* cation-terminated In<sub>0.5</sub>Ga<sub>0.5</sub>As(001) capped with Al<sub>2</sub>O<sub>3</sub>, O atom (bonded to 3 Al at 1.76 to 1.90 Å; 4.1 Å from the defect's centre; 2.8 Å into the amorphous Al2O3 from the interface) at an O vacancy (charge 0; 5.8 Å into the amorphous Al2O3 from the interface) in a stack: r2SCAN ΔSCF on HSE06 geometries (remark: atoms' shifts narrowly missed their lab check; one small model of the interface; the alloy is an ordered stand-in) core-level O 1s binding-energy shift (relative to the same atom without the defect) 0.05 eV
* beta-Ga2O3 (space group C2/m), Ge on Ga's site next to N on O's site, charge 0, on the Ga site with 4 O at 1.84 to 1.87 Å and the O site with 4 Ga at 1.87 to 2.07 Å, atom: O with 1 Ge at 1.80 Å and 2 Ga at 1.88 to 1.99 Å, 1.8 Å from the defect: HSE06 ΔSCF on r2SCAN geometries (remark: such values missed their lab check) core-level O 1s binding-energy shift (relative to the same site in the perfect crystal) 0.55 eV, core-level O 1s binding-energy shift (relative to the mean over O's sites in the perfect crystal) 0.68 eV
* amorphous Ga-Zn oxide (Ga:Zn = 2:1), hydroxyl's O at interstitial H (charge -1; with two electrons trapped on metals): LAK ΔSCF on r2SCAN geometries (remark: a learned potential made the glass; without the cell's charged background, about 0.2 eV higher per unit of positive charge; most sites include a lasting rearrangement of the glass; most sites are probably less stable than at charge +1) core-level O 1s binding-energy shift (relative to its element's mean in the defect-free film, mean over 6 sites) 1.15 eV, core-level O 1s binding-energy shift (relative to its element's mean in the defect-free film, lowest of 6 sites) 0.61 eV, core-level O 1s binding-energy shift (relative to its element's mean in the defect-free film, highest of 6 sites) 1.65 eV
* monoclinic HfO2(001) between Ti3AlC(001) electrodes, O atom (bonded to 3 Hf at 2.05 to 2.19 Å and 1 La at 2.55 Å; bonded to the added La; 4.2 Å into the monoclinic HfO2(001) from the electrode's outer plane) at La on Hf's site (2.8 Å into the monoclinic HfO2(001) from the electrode's outer plane) in a stack: r2SCAN ΔSCF (remark: atoms' shifts narrowly missed their lab check; one small model of the interface; the stack's own moments are left out; the shift's zero is unsure by a few tenths of an eV) core-level O 1s binding-energy shift (relative to the mean line 3 to 5.5 Å from the metal in the monoclinic HfO2(001) without the defect) -0.09 eV
* α-cristobalite SiO2(101) with 4.9 single silanols per nm², O atom (in C8H21HfO4; bonded to C and Hf; one of 3 alike) of reacted Hf(OEt)4 (turned into C8H21HfO4 (with H from the slab, on O)), coverage 0.61 per nm²: HSE06 ΔSCF on r2SCAN+rVV10 geometries (remark: not checked against measurements; other products may be lower) core-level O 1s binding-energy shift (relative to O bonded to C and Hf in gaseous Hf(OEt)4) -0.48 eV
* InGaZnO4 (space group P2/m), Al on Zn's site, Ga and Zn ordered in rows, charge +1, atom: O with 2 Ga at 1.91 Å, 1 Zn at 2.02 Å and 1 Al at 2.24 Å, 2.2 Å from the defect: PBEsol ΔSCF on r2SCAN geometries (remark: such values missed their lab check) core-level O 1s binding-energy shift (relative to the same site in the perfect crystal) 0.76 eV, core-level O 1s binding-energy shift (relative to the mean over O's sites in the perfect crystal) 1.03 eV
* adsorbate-free Ru (0001) facet, O atom (in C8H10ORu; bonded to C, and to Ru of the surface) of reacted RuCpEt(CO)2 (split into C8H10ORu (on Ru) and CO (on Ru)), coverage 0.99 × 10¹⁴ cm⁻²: r2SCAN ΔSCF on r2SCAN+rVV10 geometries (remark: not checked against measurements; other products may be lower) core-level O 1s binding-energy shift (relative to O bonded to C in gaseous RuCpEt(CO)2, after adding the adsorbate-free surface's work function) -2.37 eV, initial-state part of the O 1s shift (relative to O bonded to C in gaseous RuCpEt(CO)2, after adding the adsorbate-free surface's work function) 0.55 eV, final-state (screening) part of the O 1s shift (relative to O bonded to C in gaseous RuCpEt(CO)2, after adding the adsorbate-free surface's work function) -2.92 eV
* Al<sub>2</sub>O<sub>3</sub> on (0001)-oriented GaN, O atom (bonded to 3 Al at 1.75 to 2.05 Å; 2.9 Å from the defect's centre; 5.1 Å into the amorphous Al2O3 from the interface at the Ga face (0001) of GaN) at an O vacancy (charge 0; 3.6 Å into the amorphous Al2O3 from the interface at the Ga face (0001) of GaN) in a stack: PBEsol ΔSCF on HSE06 geometries (remark: atoms' shifts narrowly missed their lab check; one small model of the interface; the glass has partly ordered) core-level O 1s binding-energy shift (relative to the same atom without the defect) -0.33 eV, initial-state part of the O 1s shift (relative to the same atom without the defect) -0.14 eV, final-state (screening) part of the O 1s shift (relative to the same atom without the defect) -0.19 eV
* amorphous In-Zn oxide (In:Zn = 1:2), O atom (neighbours Zn at 1.92 Å (which has 4 O), Zn at 1.94 Å (3 O), Zn at 2.05 Å (4 O), In at 2.14 Å (6 O); 2.52 Å from the defect) at an O vacancy (charge 0; the missing O was bonded to 2 In and 2 Zn; nearest metals Zn at 1.7 Å, In at 1.8 Å, In at 2.1 Å, Zn at 2.9 Å and Zn at 3.5 Å): HSE06 ΔSCF on r2SCAN geometries (remark: not checked against measurements; a learned potential made the glass; it may ionize in a larger cell) core-level O 1s binding-energy shift (relative to its element's mean in the defect-free film) 0.09 eV
* SiO2 on Si(110), O atom (bonded to 2 Si at 1.61 to 1.64 Å with an angle of 137°; 2.6 Å from the defect's centre; 5.4 Å into the amorphous SiO2 from the interface) at an O vacancy (charge 0; 4.7 Å into the amorphous SiO2 from the interface) in a stack: r2SCAN ΔSCF on HSE06 geometries (remark: atoms' shifts narrowly missed their lab check; one small model of the interface) core-level O 1s binding-energy shift (relative to the mean line inside the amorphous SiO2 without the defect) -0.12 eV
* corundum (aluminum(III) oxide), pair made of interstitial oxygen and a carbon-for-aluminum substitution (O<sub>i</sub>–C<sub>Al</sub>), charge -1, atom: O with 1 C at 1.17 Å, part of the defect: r2SCAN ΔSCF (remark: such values missed their lab check) core-level O 1s binding-energy shift (relative to the perfect crystal) -0.11 eV, initial-state part of the O 1s shift (relative to the perfect crystal) -0.24 eV, final-state (screening) part of the O 1s shift (relative to the perfect crystal) 0.13 eV
* clean RuAl(110), O atom (bonded to C, and to Al and Ru of the surface) of intact adsorbed HCHO, coverage 1.00 × 10¹⁴ cm⁻²: PBEsol ΔSCF on r2SCAN+rVV10 geometries (remark: not checked against measurements) core-level O 1s binding-energy shift (relative to O bonded to C in gaseous HCHO, after adding the adsorbate-free surface's work function) -3.50 eV
* amorphous In2O3, O atom (of a hydroxyl; neighbours In at 2.12 Å (which has 6 O), In at 2.31 Å (6 O); H at 0.988 Å; 0.99 Å from the defect) at interstitial H (charge -1; as a hydroxyl; nearest metals In at 2.6 Å, In at 2.6 Å, In at 2.8 Å, In at 2.9 Å and In at 3.0 Å): HSE06 ΔSCF on r2SCAN geometries (remark: a learned potential made the glass; it may ionize in a larger cell; metals trap two of the electrons, and in HSE06 such forms are almost never as stable as charge +1; includes a lasting rearrangement of the glass; without the cell's charged background, about 0.2 eV higher per unit of positive charge) core-level O 1s binding-energy shift (relative to its element's mean in the defect-free film) 0.93 eV
* adsorbate-free Cu (100) facet, O atom (bonded to 4 Cu of the surface) of reacted O3 (split into O (on Cu) and O2 (on Cu)), coverage 0.99 × 10¹⁴ cm⁻²: r2SCAN ΔSCF on r2SCAN+rVV10 geometries (remark: not checked against measurements; other products may be lower) core-level O 1s binding-energy shift (relative to O bonded to O in gaseous O3, after adding the adsorbate-free surface's work function) -8.18 eV, initial-state part of the O 1s shift (relative to O bonded to O in gaseous O3, after adding the adsorbate-free surface's work function) -3.04 eV, final-state (screening) part of the O 1s shift (relative to O bonded to O in gaseous O3, after adding the adsorbate-free surface's work function) -5.14 eV
* non-crystalline In–Ga–Zn oxide with [In]:[Ga]:[Zn] = 2:2:1, O atom (neighbours In at 2.08 Å (which has 6 O), In at 2.13 Å (5 O), In at 2.14 Å (6 O), In at 2.55 Å (6 O); 2.46 Å from the defect) at interstitial H (charge -1; as H on metal; nearest metals In at 1.9 Å, In at 2.0 Å, Ga at 2.8 Å, Ga at 3.0 Å and In at 3.3 Å): r2SCAN ΔSCF (remark: not checked against measurements; a learned potential made the glass; usually not the lowest form at this charge; without the cell's charged background, about 0.2 eV higher per unit of positive charge) core-level O 1s binding-energy shift (relative to its element's mean in the defect-free film) -0.78 eV
* a-InZnO (In:Zn = 1:3), O atom (neighbours Zn at 1.96 Å (which has 4 O), In at 2.18 Å (6 O), In at 2.26 Å (6 O), In at 2.38 Å (6 O); 3.27 Å from the defect) at an O vacancy (charge 0; the missing O was bonded to 1 In and 3 Zn; nearest metals Zn at 1.8 Å, Zn at 1.8 Å, Zn at 1.8 Å, In at 2.2 Å and Zn at 3.1 Å): LAK ΔSCF on r2SCAN geometries (remark: not checked against measurements; a learned potential made the glass; includes a lasting rearrangement of the glass) core-level O 1s binding-energy shift (relative to its element's mean in the defect-free film) -0.53 eV
* a-Al<sub>2</sub>O<sub>3</sub> on a-InGaZnO<sub>4</sub>, O atom (bonded to 1 Ga at 1.92 Å, 2 Zn at 1.99 to 2.17 Å and 1 In at 2.29 Å; 2.4 Å from the defect's centre; 5.0 Å into the amorphous InGaZnO4 from the interface) at an O vacancy (charge +2; 6.4 Å into the amorphous InGaZnO4 from the interface) in a stack: PBEsol ΔSCF on HSE06 geometries (remark: atoms' shifts narrowly missed their lab check; one small model of the interface; includes a wider rearrangement of the stack; atoms move off their sites; the defect has rebonded away from its first site) core-level O 1s binding-energy shift (relative to the mean line inside the amorphous InGaZnO4 without the defect) 0.68 eV, initial-state part of the O 1s shift (relative to the mean line inside the amorphous InGaZnO4 without the defect) 0.76 eV, final-state (screening) part of the O 1s shift (relative to the mean line inside the amorphous InGaZnO4 without the defect) -0.08 eV
* non-crystalline In–Ga–Zn oxide with [In]:[Ga]:[Zn] = 5:1:3, O atom (neighbours Zn at 1.92 Å (which has 4 O), Ga at 1.94 Å (5 O), In at 2.19 Å (5 O), In at 2.35 Å (6 O); 3.21 Å from the defect) at an O vacancy (charge +2; the missing O was bonded to 1 Ga and 2 Zn; nearest metals Zn at 2.4 Å, Ga at 2.5 Å, Zn at 2.7 Å, Zn at 3.0 Å and Zn at 3.4 Å): LAK ΔSCF on r2SCAN geometries (remark: not checked against measurements; a learned potential made the glass; includes a lasting rearrangement of the glass; without the cell's charged background, about 0.2 eV higher per unit of positive charge) core-level O 1s binding-energy shift (relative to its element's mean in the defect-free film) 0.28 eV
* amorphous HfO2 on amorphous InGa3Zn2O8, O atom (bonded to 2 Ga at 1.83 to 1.84 Å and 1 In at 2.25 Å; 2.9 Å from the defect's centre; 5.0 Å into the amorphous InGa3Zn2O8 from the interface) at an O vacancy (charge 0; 2.5 Å into the amorphous InGa3Zn2O8 from the interface) in a stack: r2SCAN ΔSCF on HSE06 geometries (remark: atoms' shifts narrowly missed their lab check; one small model of the interface) core-level O 1s binding-energy shift (relative to the mean line inside the amorphous InGa3Zn2O8 without the defect) 0.20 eV
* a-InGaO (In:Ga = 3:1), O atom (neighbours Ga at 1.88 Å (which has 4 O), In at 2.06 Å (6 O), In at 2.10 Å (5 O)), defect-free, melt-quenched sample 4: LAK ΔSCF on r2SCAN geometries (remark: not checked against measurements; a learned potential made the glass) core-level O 1s binding-energy shift (relative to its element's mean in the defect-free film) 0.44 eV
* non-crystalline In–Ga–Zn oxide with [In]:[Ga]:[Zn] = 2:3:1, O atom (neighbours Ga at 1.84 Å (which has 4 O), Zn at 1.92 Å (4 O), Zn at 1.98 Å (4 O); 2.78 Å from the defect) at interstitial H (charge -1; as H on metal; nearest metals Zn at 1.6 Å, Ga at 2.6 Å, Ga at 2.7 Å, Ga at 3.1 Å and Ga at 3.1 Å): r2SCAN ΔSCF (remark: not checked against measurements; a learned potential made the glass; usually not the lowest form at this charge; without the cell's charged background, about 0.2 eV higher per unit of positive charge) core-level O 1s binding-energy shift (relative to its element's mean in the defect-free film) -0.07 eV
* monoclinic hafnium(IV) oxide, pair made of a nitrogen interstitial defect and a nitrogen interstitial defect (N<sub>i</sub>–N<sub>i</sub>), charge +2, on the O site with 3 Hf at 2.04 to 2.14 Å, atom: O with 1 N at 1.31 Å and 3 Hf at 2.12 to 2.72 Å, 1.3 Å from the defect: r2SCAN ΔSCF (remark: such values missed their lab check; less sure, as charge may have moved towards the hole) core-level O 1s binding-energy shift (relative to the same site in the perfect crystal) 3.72 eV, core-level O 1s binding-energy shift (relative to the mean over O's sites in the perfect crystal) 3.47 eV, final-state (screening) part of the O 1s shift (relative to the same site in the perfect crystal) 0.31 eV
* a-GaZnO (Ga:Zn = 1:1), O atom (neighbours Ga at 1.88 Å (which has 3 O), Ga at 1.92 Å (5 O), Zn at 1.99 Å (4 O); 1.79 Å from the defect) at an O vacancy holding one H (charge -1; as H on metal; the missing O was bonded to 2 Ga and 2 Zn; nearest metals Ga at 1.3 Å, Zn at 1.8 Å, Zn at 2.1 Å, Zn at 3.2 Å and Zn at 3.4 Å): LAK ΔSCF on r2SCAN geometries (remark: not checked against measurements; a learned potential made the glass; metals trap two of the electrons, and in HSE06 such forms are almost never as stable as charge +1; without the cell's charged background, about 0.2 eV higher per unit of positive charge) core-level O 1s binding-energy shift (relative to its element's mean in the defect-free film) -1.23 eV
* non-crystalline In–Ga–Zn oxide with [In]:[Ga]:[Zn] = 1:1:4, O atom (neighbours Ga at 1.82 Å (which has 4 O), Zn at 1.92 Å (4 O), In at 2.15 Å (4 O); 2.68 Å from the defect) at an O vacancy (charge +2; the missing O was bonded to 2 Ga and 1 Zn; nearest metals Zn at 2.6 Å, Ga at 3.0 Å, Zn at 3.1 Å, Ga at 3.1 Å and In at 3.1 Å): HSE06 ΔSCF on r2SCAN geometries (remark: not checked against measurements; a learned potential made the glass; includes a lasting rearrangement of the glass; without the cell's charged background, about 0.2 eV higher per unit of positive charge) core-level O 1s binding-energy shift (relative to its element's mean in the defect-free film) 0.24 eV